## CN2Ti3 (C2/m), (100) surface, slab thickness = 13.5 Å
LDA results
work function: 3.87 eV

## HfMoN2 (P-6m2), (11-20) surface, 3.6 Å film
GGA-PBE results
work function: 3.19 eV

## CGe3 (P-6m2), (11-20) surface, slab thickness = 3.6 Å
GGA-PBEsol results
work function: 4.73 eV

## SSeTa4 (P4mm), 2D sheet, layer count 2
PBE+D3(BJ) results
remark: doubtful
work function: 3.66 eV